Calculated properties

amorphous SiO2 with 4.1 OH/nm², band of the scissor of CH2 bonded to two C (mixed with the antisymmetric deformation of CH3 bonded to C; one mode per cell) at the reacting site after the step O-H* + O-Si(nPr)Cl2* → (O)2Si(nPr)Cl* + HCl (earlier: Si(nPr)Cl3 binds at O-H and loses Cl as HCl), cell area 1.5 nm²
functional: DFT (PBEsol)
remark: not checked against measurements; one small patch, and a learned potential made the glass; the product may have lower forms
infrared band strength per cell for out-of-plane polarisation: 0.6 km/mol